According to DFT (r2SCAN), La3Ni2PtAl3 (P-62m) has a volume of 20.6 Å³ per atom. At the DFT (r2SCAN) level, Nb2SnO4 (Pmma, #51) shows a volume of 14.1 Å³ per atom. At the DFT (r2SCAN) level, Pd11Ta2Ti7 (P4mm, #99) (spin-paired calculation) shows a volume of 15.7 Å³ per atom. At the DFT (r2SCAN) level, ZnNiAc (Pnma, #62) shows a volume of 21.7 Å³ per atom. At the r2SCAN+rVV10 level, Ga3InSb4 (Pmn21, #31) shows a volume of 29.9 Å³ per atom. According to r2SCAN+rVV10, Cs9Rb10InN60 (P1, #1) has a volume of 19.2 Å³ per atom. According to DFT (r2SCAN), Ti12SiN16 (I-43m, #217) has a volume of 10.0 Å³ per atom. At the DFT (r2SCAN) level, Ba4Cu7Sc2AlO6 (Imm2) shows a volume of 16.8 Å³ per atom.